Simulation summary

Crystal & System & Functional & Remark & Quadrupole coupling eQVzz/h of ⁷⁵As [MHz] & Net spin on the atom (in its Voronoi cell) [electrons] \\
\hline
ZB GaAs & vacancy-Sn pair (V_As–Sn_Ga), charge +1, spin 1/2, about Cs symmetry, nucleus: As with 3 Ga at 2.44 to 2.46 Å and 1 Sn at 2.73 Å, 5.99 Å from the atom with the most spin & DD-PBE0 on HSE06 geometries & this charge is never the stable one & 25.4 & 0.076 \\